DFT results

Task: estimate the r2SCAN+rVV10 result for I₆Li₂Tc (C2/m).
Answer: net magnetic moment μ 0.00 μ_B/atom

Q: What does r²SCAN give for Li₃PS₄ (P6₃mc)?
A: The net magnetic moment μ is 0.00 μ_B/atom.

Q: What does r2SCAN+rVV10 give for Cs₃HO₈Se₂ (C2/m)?
A: The net magnetic moment μ is 0.00 μ_B/atom.

Task: estimate the r²SCAN result for U2W3Si4 (P21/c).
Answer: net magnetic moment μ 0.49 μ_B/atom

Task: estimate the r²SCAN result for Bi₆CuMn₆ (P6̄2m).
Answer: net magnetic moment μ 1.84 μ_B/atom

Task: estimate the GGA-PBE result for CuCrSnS4 (Imma).
Answer: net magnetic moment μ 0.00 μ_B/atom

Q: What does r²SCAN give for Al₂O₆SrU (Pmn2₁) (remark: the magnetic order is undecided)?
A: The net magnetic moment μ is 0.20 μ_B/atom.

Q: What does r²SCAN give for I₄MnNaTl (I4̄)?
A: The net magnetic moment μ is 0.00 μ_B/atom.

Q: What does optB86b-vdW give for AgBr₂SSb (Cmcm)?
A: The net magnetic moment μ is 0.00 μ_B/atom.

Q: What does GGA-PBE give for Co₂Hf₂O₁₁Ta₂ (P1̄)?
A: The net magnetic moment μ is 0.00 μ_B/atom.

Q: What does GGA-PBE give for Ca₄LaPt₂ (C2/c)?
A: The net magnetic moment μ is 0.00 μ_B/atom.

Q: What does r²SCAN give for PRhSe (Pmn2₁)?
A: The net magnetic moment μ is 0.00 μ_B/atom.

Task: estimate the r2SCAN+U result for Ca₂O₆PbW (C2/c).
Answer: net magnetic moment μ 0.00 μ_B/atom

Task: estimate the r2SCAN+rVV10 result for Cs3CdBr5 (I4/mcm).
Answer: net magnetic moment μ 0.00 μ_B/atom

Q: What does HSE give for F₄MgTl₂ (I4/mmm)?
A: The net magnetic moment μ is 0.00 μ_B/atom.

Q: What does r²SCAN give for ZrAl2 (Fd-3m)?
A: The net magnetic moment μ is 0.00 μ_B/atom.

Q: What does optB86b-vdW give for BiPt2Te3 (P3m1)?
A: The net magnetic moment μ is 0.00 μ_B/atom.

Task: estimate the GGA-PBE result for RbNb3O6 (P-62m).
Answer: net magnetic moment μ 0.00 μ_B/atom

Q: What does r2SCAN+U give for CoF₇FeRb (Pc)?
A: The net magnetic moment μ is 0.00 μ_B/atom.

Task: estimate the r²SCAN result for BeCa₃N₄Ti (C2).
Answer: net magnetic moment μ 0.00 μ_B/atom

Q: What does PBE0 give for N₃Na (P3₁21)?
A: The net magnetic moment μ is 0.00 μ_B/atom.

Q: What does r²SCAN give for Rh₂Si₂U (P4/nmm)?
A: The net magnetic moment μ is 0.00 μ_B/atom.

Task: estimate the HSE result for O₃RuTl (R3̄).
Answer: net magnetic moment μ 0.00 μ_B/atom

Q: What does r²SCAN give for Al₂O₆Re (P3̄1m)?
A: The net magnetic moment μ is 0.11 μ_B/atom.

Task: estimate the r²SCAN result for CaIrO4 (Fdd2).
Answer: net magnetic moment μ 0.00 μ_B/atom

Task: estimate the HSE result for B₂BaF₂O₃ (P321).
Answer: net magnetic moment μ 0.00 μ_B/atom

Q: What does r2SCAN+rVV10 give for Cs2CuScBr6 (Fm-3m)?
A: The net magnetic moment μ is 0.00 μ_B/atom.

Q: What does r2SCAN+U give for CoLa₂MgO₆ (P2₁/c)?
A: The net magnetic moment μ is 0.00 μ_B/atom.

Task: estimate the r²SCAN result for CuLuTe₂ (P2₁/m).
Answer: net magnetic moment μ 0.00 μ_B/atom

Task: estimate the GGA-PBE result for PPdS (C2/c).
Answer: net magnetic moment μ 0.00 μ_B/atom

Q: What does r²SCAN give for Ag2GeS3 (Cmc21)?
A: The net magnetic moment μ is 0.00 μ_B/atom.

Task: estimate the r2SCAN+rVV10 result for Sr3Tc2O7 (I4/mmm).
Answer: net magnetic moment μ 0.00 μ_B/atom